With PBEsol on r2SCAN+rVV10 geometries, we obtain for RP-structured Ba₄Zr₃O₁₀ ((001) film, -2% biaxial, Cmce, axes from the ideal Ruddlesden-Popper cell, labelled a ≤ b) (remark: not checked against measurements; the Ruddlesden-Popper cell can't hold tilts that may lower it) an a-axis Born effective charge averaged over the Ba atoms of 2.66 e, an average Ba Born charge Z* parallel to b of 2.66 e, an average Born effective charge of Ba along the c axis of 2.89 e, an a-axis Born effective charge averaged over the Zr atoms of 6.12 e, an average Zr Born charge Z* parallel to b of 6.12 e and an average Born effective charge of Zr along the c axis of 5.49 e. Calculations on a perovskite (BaTiO₃)_8 cell with 1 H inserted interstitially and Y occupying 1 of the Ti positions (most stable configuration found, fully relaxed, P1 symmetry, pseudocubic a ≤ b ≤ c) with PBEsol on r2SCAN+rVV10 geometries (remark: not checked against measurements) yield an a-axis Born effective charge averaged over the Ba atoms of 2.78 e, an average Ba Born charge Z* parallel to b of 2.80 e, an average Born effective charge of Ba along the c axis of 2.78 e, an a-axis Born effective charge averaged over the Ti atoms of 5.86 e, an average Ti Born charge Z* parallel to b of 5.54 e and an average Born effective charge of Ti along the c axis of 5.20 e. Calculations on BaZrO₃ (perovskite) with vacancy concentrations of 1/8 V_Ba and 1/8 V_O per formula unit (most stable configuration found, relaxed to zero stress, Amm2, a_pc ≤ b_pc ≤ c_pc) with PBEsol on r2SCAN+rVV10 geometries (remark: not checked against measurements) yield an a-axis Born effective charge averaged over the Ba atoms of 2.64 e, an average Ba Born charge Z* parallel to b of 2.64 e, an average Born effective charge of Ba along the c axis of 2.79 e, an a-axis Born effective charge averaged over the Zr atoms of 6.05 e, an average Zr Born charge Z* parallel to b of 6.05 e and an average Born effective charge of Zr along the c axis of 5.55 e.